Relaxed structures from a DFT study of these cases:
- the reaction Ga* + Cl* + HCOOH(g) → Ga(HCOO)* + HCl(g) at a top Ga atom (originally bonded to 3 N and 2 Cl) on GaN(0001), with three Cl for every four top Ga atoms
- a top Ga atom (originally bonded to 3 N and 2 Cl) carrying 1 HCOO (the surface has 1 Cl fewer) on GaN(0001), with three Cl for every four top Ga atoms

They can include metastable forms and reference structures, such as a clean host or a free molecule. Learned potentials proposed many of the starting structures, and made any amorphous part.

A slab (CCl8Ga48H10N48O2), relaxed in r2SCAN+rVV10 with the first 57 atoms held:
117
Lattice="11.0056 0 0 -5.5028 9.5311 0 0 0 32.5" pbc="T T F"
H 1.829 0.009 6
H -0.906 1.589 6
H 1.829 3.167 6
H 7.332 3.187 6
H 4.597 4.766 6
H 7.332 6.345 6
H 1.829 6.364 6
H -0.906 7.943 6
H 1.829 9.522 6
N 7.339 0.003 7.02
N 4.586 1.589 6.954
N 10.085 1.589 7.02
N 1.836 3.18 7.02
N 7.339 3.174 7.02
N -0.917 4.766 6.954
N 4.582 4.766 7.02
N -3.667 6.357 7.02
N 1.836 6.351 7.02
N -0.921 7.943 7.02
N 4.586 7.943 6.954
N -3.667 9.528 7.02
Ga 3.708 0.068 7.603
Ga 0.917 1.589 7.639
Ga 6.341 1.589 7.603
Ga 3.708 3.109 7.603
Ga -1.795 3.245 7.603
Ga 0.838 4.766 7.603
Ga 6.42 4.766 7.639
Ga -1.795 6.286 7.603
Ga 3.708 6.422 7.603
Ga 0.917 7.943 7.639
Ga 6.341 7.943 7.603
Ga 3.708 9.463 7.603
N 3.668 0 9.56
N 9.171 0 9.56
N 0.917 1.589 9.56
N 6.42 1.589 9.56
N -1.834 3.177 9.56
N 3.668 3.177 9.56
N 0.917 4.766 9.56
N 6.42 4.766 9.56
N -1.834 6.354 9.56
N 3.668 6.354 9.56
N -4.586 7.943 9.56
N 0.917 7.943 9.56
Ga 1.834 0 10.198
Ga 7.337 0 10.198
Ga -0.917 1.589 10.198
Ga 4.586 1.589 10.198
Ga 1.834 3.177 10.198
Ga 7.337 3.177 10.198
Ga -0.917 4.766 10.198
Ga 4.586 4.766 10.198
Ga -3.669 6.354 10.198
Ga 1.834 6.354 10.198
Ga -0.917 7.943 10.198
Ga 4.586 7.943 10.198
N 1.846 0.005 12.12
N 4.6 1.618 12.124
N 1.812 3.178 12.137
N 7.368 3.178 12.148
N 4.59 4.772 12.14
N 7.32 6.346 12.137
N -0.92 7.929 12.138
N 4.583 7.944 12.137
N 1.805 9.512 12.141
N 10.088 1.575 12.152
N -0.919 4.77 12.162
N 1.847 6.358 12.16
Ga 3.692 0.019 12.723
Ga 0.924 1.575 12.783
Ga 6.436 1.596 12.781
Ga -1.805 3.171 12.827
Ga 3.648 3.194 12.764
Ga 6.421 4.748 12.797
Ga 0.918 4.777 12.814
Ga -1.861 6.353 12.797
Ga 3.687 6.36 12.821
Ga 0.899 7.922 12.827
Ga -4.586 7.954 12.758
Ga 3.638 9.514 12.775
N 3.726 0.062 14.636
N 0.946 1.538 14.73
N 6.443 1.606 14.72
N 3.623 3.207 14.69
N 6.428 4.718 14.736
N -1.907 6.361 14.75
N -4.568 7.982 14.687
N 3.594 9.487 14.706
N -1.754 3.143 14.814
N 0.923 4.781 14.761
N 3.726 6.367 14.787
N 0.853 7.897 14.796
Ga 4.604 1.651 15.271
Ga -3.582 9.502 15.333
Ga 10.119 1.478 15.357
Ga 1.805 3.17 15.379
Ga 7.386 3.16 15.417
Ga 4.599 4.737 15.402
Ga -0.906 4.803 15.44
Ga 7.258 6.352 15.378
Ga -1.006 7.963 15.375
Ga 4.639 7.979 15.414
Ga 1.773 9.513 15.411
Ga 1.861 6.348 15.462
O 4.544 1.878 17.149
Cl 10.506 0.154 17.241
O 4.538 4.139 17.227
Cl -2.389 8.614 17.231
Cl 6.123 6.522 17.302
Cl 1.514 2.884 17.519
Cl -0.885 5.457 17.508
Cl 1.4 9.454 17.533
Cl 7.6 3.201 17.567
Cl 2.393 6.333 17.556
C 4.501 2.994 17.74
H 4.431 2.954 18.83

A slab (CCl8Ga48H10N48O2), relaxed in r2SCAN+rVV10 with the first 57 atoms held:
117
Lattice="11.0056 0 0 -5.5028 9.5311 0 0 0 32.5" pbc="T T F"
H 1.829 0.009 6
H -0.906 1.589 6
H 1.829 3.167 6
H 7.332 3.187 6
H 4.597 4.766 6
H 7.332 6.345 6
H 1.829 6.364 6
H -0.906 7.943 6
H 1.829 9.522 6
N 7.339 0.003 7.02
N 4.586 1.589 6.954
N 10.085 1.589 7.02
N 1.836 3.18 7.02
N 7.339 3.174 7.02
N -0.917 4.766 6.954
N 4.582 4.766 7.02
N -3.667 6.357 7.02
N 1.836 6.351 7.02
N -0.921 7.943 7.02
N 4.586 7.943 6.954
N -3.667 9.528 7.02
Ga 3.708 0.068 7.603
Ga 0.917 1.589 7.639
Ga 6.341 1.589 7.603
Ga 3.708 3.109 7.603
Ga -1.795 3.245 7.603
Ga 0.838 4.766 7.603
Ga 6.42 4.766 7.639
Ga -1.795 6.286 7.603
Ga 3.708 6.422 7.603
Ga 0.917 7.943 7.639
Ga 6.341 7.943 7.603
Ga 3.708 9.463 7.603
N 3.668 0 9.56
N 9.171 0 9.56
N 0.917 1.589 9.56
N 6.42 1.589 9.56
N -1.834 3.177 9.56
N 3.668 3.177 9.56
N 0.917 4.766 9.56
N 6.42 4.766 9.56
N -1.834 6.354 9.56
N 3.668 6.354 9.56
N -4.586 7.943 9.56
N 0.917 7.943 9.56
Ga 1.834 0 10.198
Ga 7.337 0 10.198
Ga -0.917 1.589 10.198
Ga 4.586 1.589 10.198
Ga 1.834 3.177 10.198
Ga 7.337 3.177 10.198
Ga -0.917 4.766 10.198
Ga 4.586 4.766 10.198
Ga -3.669 6.354 10.198
Ga 1.834 6.354 10.198
Ga -0.917 7.943 10.198
Ga 4.586 7.943 10.198
N 7.339 -0.001 12.136
N -0.915 1.622 12.14
N 4.591 1.583 12.142
N 1.852 3.148 12.122
N -0.926 4.776 12.14
N 4.601 4.782 12.137
N 1.828 6.345 12.12
N -0.912 7.959 12.137
N -3.687 9.506 12.148
N 7.33 3.165 12.161
N -3.665 6.35 12.16
N 4.576 7.951 12.153
Ga 0.922 4.736 12.723
Ga 3.652 0.008 12.792
Ga 9.174 0.035 12.771
Ga 0.916 1.571 12.787
Ga 6.415 1.569 12.821
Ga -1.843 3.204 12.822
Ga 3.694 3.186 12.764
Ga 6.43 4.759 12.82
Ga -1.821 6.377 12.797
Ga 3.652 6.355 12.777
Ga 0.926 7.937 12.766
Ga 6.4 7.92 12.826
N 0.944 4.685 14.635
N 3.622 0.016 14.732
N 9.176 0.087 14.701
N 0.922 1.561 14.723
N 3.717 3.202 14.691
N -1.792 6.413 14.749
N 3.609 6.355 14.727
N 0.94 7.91 14.694
N 6.404 1.529 14.789
N -1.843 3.255 14.793
N 6.43 4.752 14.765
N 6.351 7.888 14.813
Ga 1.88 3.132 15.274
Ga 1.765 6.294 15.337
Ga 4.553 1.589 15.401
Ga -0.902 1.652 15.41
Ga -0.856 4.831 15.373
Ga 4.592 4.796 15.38
Ga -3.64 6.325 15.442
Ga -0.884 8.011 15.385
Ga 4.476 7.971 15.351
Ga -3.707 9.497 15.417
Ga 1.848 9.466 15.408
Ga 7.319 3.156 15.463
O 4.068 1.938 17.226
O 2.106 3.063 17.152
Cl 0.405 5.692 17.232
Cl 3.107 8.311 17.231
Cl -0.218 8.877 17.326
Cl -0.773 2.01 17.532
Cl 4.485 5.199 17.518
Cl -3.085 5.979 17.51
Cl 7.033 2.703 17.556
Cl -3.801 9.289 17.566
C 3.095 2.541 17.741
H 3.097 2.619 18.831

A slab (CCl8Ga48H10N48O2), relaxed in r2SCAN+rVV10 with the first 57 atoms held:
117
Lattice="11.0056 0 0 -5.5028 9.5311 0 0 0 32.5" pbc="T T F"
H 1.829 0.009 6
H -0.906 1.589 6
H 1.829 3.167 6
H 7.332 3.187 6
H 4.597 4.766 6
H 7.332 6.345 6
H 1.829 6.364 6
H -0.906 7.943 6
H 1.829 9.522 6
N 7.339 0.003 7.02
N 4.586 1.589 6.954
N 10.085 1.589 7.02
N 1.836 3.18 7.02
N 7.339 3.174 7.02
N -0.917 4.766 6.954
N 4.582 4.766 7.02
N -3.667 6.357 7.02
N 1.836 6.351 7.02
N -0.921 7.943 7.02
N 4.586 7.943 6.954
N -3.667 9.528 7.02
Ga 3.708 0.068 7.603
Ga 0.917 1.589 7.639
Ga 6.341 1.589 7.603
Ga 3.708 3.109 7.603
Ga -1.795 3.245 7.603
Ga 0.838 4.766 7.603
Ga 6.42 4.766 7.639
Ga -1.795 6.286 7.603
Ga 3.708 6.422 7.603
Ga 0.917 7.943 7.639
Ga 6.341 7.943 7.603
Ga 3.708 9.463 7.603
N 3.668 0 9.56
N 9.171 0 9.56
N 0.917 1.589 9.56
N 6.42 1.589 9.56
N -1.834 3.177 9.56
N 3.668 3.177 9.56
N 0.917 4.766 9.56
N 6.42 4.766 9.56
N -1.834 6.354 9.56
N 3.668 6.354 9.56
N -4.586 7.943 9.56
N 0.917 7.943 9.56
Ga 1.834 0 10.198
Ga 7.337 0 10.198
Ga -0.917 1.589 10.198
Ga 4.586 1.589 10.198
Ga 1.834 3.177 10.198
Ga 7.337 3.177 10.198
Ga -0.917 4.766 10.198
Ga 4.586 4.766 10.198
Ga -3.669 6.354 10.198
Ga 1.834 6.354 10.198
Ga -0.917 7.943 10.198
Ga 4.586 7.943 10.198
N 1.812 -0.001 12.137
N 7.368 0 12.148
N 4.6 1.559 12.124
N 1.846 3.173 12.12
N 7.308 3.197 12.141
N -0.92 4.764 12.137
N 4.584 4.779 12.138
N 1.817 6.362 12.137
N -0.913 7.936 12.14
N -0.917 1.602 12.152
N -3.656 6.35 12.16
N 4.584 7.938 12.162
Ga 3.692 3.158 12.723
Ga 9.201 0.006 12.828
Ga 0.924 1.603 12.783
Ga 6.435 1.581 12.781
Ga 9.141 3.194 12.774
Ga 0.917 4.754 12.759
Ga 6.402 4.787 12.828
Ga -1.815 6.349 12.82
Ga 3.642 6.355 12.796
Ga 6.421 7.931 12.814
Ga 0.918 7.961 12.797
Ga -1.855 9.514 12.763
N 3.725 3.115 14.635
N 0.945 1.639 14.731
N 6.443 1.571 14.72
N 9.096 3.22 14.705
N 0.934 4.727 14.688
N 3.595 6.346 14.75
N 0.926 7.99 14.736
N -1.88 9.501 14.69
N 9.252 0.034 14.814
N 6.355 4.812 14.797
N -1.776 6.341 14.786
N 6.427 7.927 14.761
Ga 4.604 1.526 15.271
Ga 1.92 3.206 15.337
Ga 1.805 0.008 15.38
Ga 7.385 0.018 15.418
Ga -0.887 1.698 15.357
Ga 7.275 3.196 15.412
Ga -0.865 4.728 15.412
Ga 4.497 4.745 15.372
Ga 1.755 6.357 15.38
Ga 4.597 7.904 15.439
Ga -0.903 7.971 15.401
Ga -3.642 6.36 15.462
O 4.55 1.298 17.149
Cl -0.496 3.034 17.238
Cl 3.113 4.085 17.232
O -0.96 8.568 17.225
Cl 0.639 6.194 17.31
Cl 1.518 0.297 17.519
Cl 6.907 3.256 17.534
Cl 4.621 7.249 17.507
Cl -3.103 6.377 17.555
Cl 2.1 9.511 17.567
C 4.509 0.182 17.74
H 4.445 0.221 18.83

A slab (CCl8Ga48H10N48O2), relaxed in r2SCAN+rVV10 with the first 57 atoms held:
117
Lattice="11.0056 0 0 -5.5028 9.5311 0 0 0 32.5" pbc="T T F"
H 1.829 0.009 6
H -0.906 1.589 6
H 1.829 3.167 6
H 7.332 3.187 6
H 4.597 4.766 6
H 7.332 6.345 6
H 1.829 6.364 6
H -0.906 7.943 6
H 1.829 9.522 6
N 7.339 0.003 7.02
N 4.586 1.589 6.954
N 10.085 1.589 7.02
N 1.836 3.18 7.02
N 7.339 3.174 7.02
N -0.917 4.766 6.954
N 4.582 4.766 7.02
N -3.667 6.357 7.02
N 1.836 6.351 7.02
N -0.921 7.943 7.02
N 4.586 7.943 6.954
N -3.667 9.528 7.02
Ga 3.708 0.068 7.603
Ga 0.917 1.589 7.639
Ga 6.341 1.589 7.603
Ga 3.708 3.109 7.603
Ga -1.795 3.245 7.603
Ga 0.838 4.766 7.603
Ga 6.42 4.766 7.639
Ga -1.795 6.286 7.603
Ga 3.708 6.422 7.603
Ga 0.917 7.943 7.639
Ga 6.341 7.943 7.603
Ga 3.708 9.463 7.603
N 3.668 0 9.56
N 9.171 0 9.56
N 0.917 1.589 9.56
N 6.42 1.589 9.56
N -1.834 3.177 9.56
N 3.668 3.177 9.56
N 0.917 4.766 9.56
N 6.42 4.766 9.56
N -1.834 6.354 9.56
N 3.668 6.354 9.56
N -4.586 7.943 9.56
N 0.917 7.943 9.56
Ga 1.834 0 10.198
Ga 7.337 0 10.198
Ga -0.917 1.589 10.198
Ga 4.586 1.589 10.198
Ga 1.834 3.177 10.198
Ga 7.337 3.177 10.198
Ga -0.917 4.766 10.198
Ga 4.586 4.766 10.198
Ga -3.669 6.354 10.198
Ga 1.834 6.354 10.198
Ga -0.917 7.943 10.198
Ga 4.586 7.943 10.198
N 1.846 0.032 12.132
N 7.329 0.003 12.141
N 4.594 1.581 12.143
N 10.078 1.567 12.144
N 1.822 3.182 12.134
N 7.348 3.198 12.143
N 4.577 4.742 12.139
N 1.851 6.385 12.129
N -0.932 7.913 12.149
N 4.595 7.939 12.134
N -0.913 4.761 12.153
N 7.328 6.354 12.15
Ga 0.902 1.603 12.798
Ga 6.433 1.609 12.778
Ga -1.821 3.162 12.799
Ga 3.649 3.153 12.792
Ga 0.939 4.798 12.756
Ga 6.4 4.768 12.802
Ga -1.852 6.324 12.822
Ga 3.69 6.347 12.781
Ga -4.573 7.976 12.758
Ga 0.902 7.95 12.792
Ga -1.824 9.52 12.788
Ga 3.659 9.503 12.799
N 0.881 1.627 14.739
N 6.451 1.639 14.716
N 3.614 3.111 14.745
N 6.371 4.772 14.75
N 0.974 4.854 14.68
N 3.721 6.332 14.715
N -4.548 8.029 14.681
N 0.876 7.961 14.73
N -1.805 9.501 14.73
N -1.801 3.141 14.751
N -1.884 6.273 14.818
N 3.639 9.453 14.755
Ga 4.609 1.56 15.345
Ga 7.301 0.007 15.365
Ga 1.864 0.07 15.384
Ga 10.068 1.523 15.436
Ga 1.769 3.22 15.39
Ga 7.365 3.223 15.38
Ga -0.844 4.706 15.379
Ga 4.537 4.713 15.426
Ga 1.889 6.428 15.371
Ga 7.244 6.384 15.38
Ga -0.945 7.896 15.412
Ga 4.642 7.894 15.393
O 6.938 0.28 17.218
O 4.975 1.398 17.206
Cl 0.277 3.885 17.268
Cl 5.974 6.916 17.266
Cl 2.367 7.052 17.409
Cl 2.13 0.626 17.465
Cl 9.889 0.869 17.504
Cl 7.606 3.674 17.503
Cl 3.985 4.235 17.484
Cl -1.086 7.532 17.551
C 5.979 0.883 17.764
H 6.017 0.963 18.854
